Computed values

Q: What does ωB97X-D3(BJ) give for gaseous NiS (name: nickel monosulfide)?
A: The Ni–S distance is 1.987 Å.